{"compound": "gaseous MoCl2(NH2)", "system": "name: amidodichloromolybdenum", "method": "binary-encounter-Bethe (BEB) theory on G0W0 levels//ωB97X-D3(BJ)", "remark": "not checked against measurements", "Maxwellian-averaged ionization rate coefficient at an electron temperature of 2 eV [m³/s]": 5e-16, "Maxwellian-averaged ionization rate coefficient at an electron temperature of 3 eV [m³/s]": 3.9e-15, "Maxwellian-averaged ionization rate coefficient at an electron temperature of 5 eV [m³/s]": 2.4e-14, "Maxwellian-averaged ionization rate coefficient at an electron temperature of 10 eV [m³/s]": 1.2e-13}
{"compound": "gaseous S(OtBu)2", "system": "name: bis(tert-butoxo)sulfur", "method": "binary-encounter-Bethe (BEB) theory on G0W0 levels//ωB97X-D3(BJ)", "remark": "not checked against measurements", "Maxwellian-averaged ionization rate coefficient at an electron temperature of 2 eV [m³/s]": 7.1e-16, "Maxwellian-averaged ionization rate coefficient at an electron temperature of 3 eV [m³/s]": 5.6e-15, "Maxwellian-averaged ionization rate coefficient at an electron temperature of 5 eV [m³/s]": 3.7e-14, "Maxwellian-averaged ionization rate coefficient at an electron temperature of 10 eV [m³/s]": 2e-13}